At the HSE06 level, NiO3Zr [R-3] (+0.5% equibiaxial strain in (10-10)) shows a net magnetization of 0.40 Bohr magnetons per atom.